Calculated properties

Compound, Space group, System, Method, Remark, Surface energy per unit area [J/m2], experiment
D019 Ti3In, "P63/mmc, hexagonal", "(0001) facet, 9.5 Å thick", DFT-PBE, doubtful: it includes the strain energy of another functional's geometry, 1.65, -
C49 TiSi2, "Cmcm, orthorhombic", "(001) facet, 5.4 Å thick", DFT (LDA), -, 2.08, -
orthorhombic ordered HgSe0.5Te0.5, "Pmc21, orthorhombic", "(110) facet, 7.7 Å thick", PBE+D4, doubtful: it includes the strain energy of another functional's geometry, 0.23, -
Si2CGe, P3m1, "(11-20) surface, 6.9 Å film", DFT-PBE, -, 0.27, -
GeSiO4, Cc, "(010) surface, 8.9 Å film", PET-MAD-S 1.6 (machine-learned potential), -, 1.06, -
TaNbO5, Pmn21, "(100) surface, 3.9 Å film", PBE+rVV10L, doubtful: it includes the strain energy of another functional's geometry, 0.65, -
full-Heusler LiPd2Ge, -, "(110) facet, 10.6 Å thick", DFT-r2SCAN, -, 0.90, -
rhombohedral SiO2, "R32, rhombohedral", "(10-10) facet, 9.3 Å thick", WC, doubtful: it includes the strain energy of another functional's geometry, 1.19, "SiO2 (quartz, P3121): surface energy = 1.03 J/m² (single crystal, (10-10) face, fracture surface energy)"
tetragonal Hf2Au, "I4/mmm, tetragonal", "(110) facet, 6.8 Å thick", WC, doubtful: it includes the strain energy of another functional's geometry, 2.12, -
orthorhombic NbW3, "Cmmm, orthorhombic", "(010) facet, 4.5 Å thick", PET-OMat-S (machine-learned potential), -, 2.85, -
cubic CuS2, "Pa-3, cubic", "(001) facet, 11.6 Å thick", DFT-PBE, -, 0.16, -
InAlPAs, R3m, "(11-20) surface, 6.2 Å film", DFT-PBE, -, 0.61, -